Calculated properties

Si on the N site in beta-trisilicon tetranitride (defect charge +1, C3 point symmetry) was studied in HSE06 at r²SCAN's lattice, where its bond length Si-N (at the defect) equals 1.930 Å.